compound	case	functional	remark	result
Ti5Si3 on Si(001), with segregated Te	-	r2SCAN with HSE06 band edges	this method failed its lab check	electron barrier 0.27 eV; hole barrier 0.85 eV
Ti5Ge3 on InGaAs2(001)	-	r2SCAN with HSE06 band edges	this method failed a lab check: a barrier's change between two contacts on one III–V crystal; this method failed a lab check: a barrier's change between two nitrides or other such compounds on Si or Ge	electron barrier 0.07 eV; hole barrier 0.45 eV
largely disordered Ca$_{3}$Ba on an amorphous HfO$_{2}$ substrate, with 2 O/nm² at the interface	-	r2SCAN with HSE06 band edges	a learned potential made the glass; doubtful	hole barrier 4.656 eV
Fm-3m HfO2(111), distorted by relaxation, on P63/mmc Co(0001)	-	r2SCAN+rVV10	it rests on a soft mode; this method missed its lab check	static permittivity of the film along the normal 41.0
interface between Au$_{2}$Ga and ZnTe(001)	-	r2SCAN with HSE06 band edges	this method failed its lab check	electron barrier 1.23 eV; hole barrier 0.73 eV
Sn(110)/hexagonal MoTe$_{2}$(0001)	-	r2SCAN+rVV10 with HSE06 band edges	this method failed a lab check: a barrier's change between two metals on one substrate	electron barrier 0.65 eV; hole barrier 0.56 eV
vertical GaSe/MoSe$_{2}$ heterostructure of monolayers	-	r2SCAN+rVV10 with HSE06 band edges	-	electron barrier from the lower sheet into the upper 0.465 eV
Cu$_{2}$CdSiTe$_{4}$(110) with a P$_{2}$O$_{5}$(100) overlayer	-	r2SCAN+rVV10 with HSE06 band edges	-	valence offset (film less substrate) -6.02 eV; conduction offset (film less substrate) 0.45 eV
Nb(110) on LaOCl(001) (matlockite structure)	-	r2SCAN+rVV10	this method failed a lab check: a work of adhesion's change between two substrates	work of separation 0.71 J/m²; work of adhesion (at most twice the metal's surface energy) 0.71 J/m²; contact angle 136 degrees
Rb$_{2}$O(111) with a Nb$_{2}$O$_{5}$(100) overlayer	-	r2SCAN+rVV10 with HSE06 band edges	-	valence offset (film less substrate) -3.26 eV; conduction offset (film less substrate) -1.90 eV
film of Y$_{3}$TaO$_{7}$(110) on SnSb$_{2}$Te$_{4}$(0001)	-	r2SCAN+rVV10	-	work of separation 0.41 J/m²; shortest distance across 2.66 Å; interface dipole 0.20 eV
interface between VPt$_{3}$ and O-terminated diamond(001)	-	r²SCAN	-	interface energy -1.60 J/m²
interface between TaSn$_{2}$ and 4H-SiC(0001)	-	r2SCAN with HSE06 band edges	this method failed its lab check	electron barrier 0.61 eV; hole barrier 2.53 eV
interface between RhO$_{2}$ and BAs(001)	-	r2SCAN with HSE06 band edges	this method failed its lab check	electron barrier 1.72 eV; hole barrier 0.04 eV
Pd(001) on TiO2-ended SrTiO3(001) (cubic perovskite structure)	-	r2SCAN+rVV10	this method failed a lab check: a work of adhesion's change between two substrates	work of separation 1.51 J/m²; work of adhesion (at most twice the metal's surface energy) 1.51 J/m²; contact angle 106 degrees
film of BP(110) on NiF$_{2}$(100)	-	r2SCAN+rVV10	-	work of separation 2.47 J/m²; shortest distance across 1.52 Å; interface dipole -0.13 eV
VB2 on AlGaN2(10-10)	-	r2SCAN with HSE06 band edges	this method failed its lab check	electron barrier 1.91 eV; hole barrier 2.28 eV
Cu as an interstitial at the interface of Si0.5Ge0.5 on Si(111)	0.65×10¹⁴ per cm²	r²SCAN	another sort of site lies lower; the alloy is an ordered stand-in	segregation energy (from the interior of Si) 0.00 eV; segregation energy (from the interior of Si0.5Ge0.5) -0.25 eV
film of TaSi$_{2}$(0001) on AgLaOS(102)	-	r2SCAN+rVV10	this method failed a lab check: work of separation	work of separation 1.58 J/m²
crystalline TaZrN$_{2}$ on an amorphous HfO$_{2}$ substrate, with 4.5 O/nm² at the interface	-	r2SCAN with HSE06 band edges	a learned potential made the glass; doubtful	hole barrier 3.601 eV
Pd(001) on MoO2(100) (tugarinovite structure)	-	r2SCAN+rVV10	-	work of separation 1.81 J/m²; work of adhesion (at most twice the metal's surface energy) 1.81 J/m²; contact angle 98 degrees; spacing 1.74 Å
Mg$_{0.3125}$Cd$_{0.125}$Zn$_{0.5625}$O/Cd$_{0.25}$Zn$_{0.75}$O heterojunction, coherently strained to (0001)-oriented ZnO	-	HSE06+SOC	-	electron barrier from the first layer into the second -0.676 eV; computed first layer's gap 2.692 eV; computed second layer's gap 1.862 eV
interface between Cr and AlAs(110)	-	r²SCAN	-	interface energy 1.83 J/m²
I4/mcm Mo5Si3(110) on P63/mmc GaSe(0001)	-	r2SCAN+rVV10	-	shortest distance across 2.62 Å; interface dipole 0.45 eV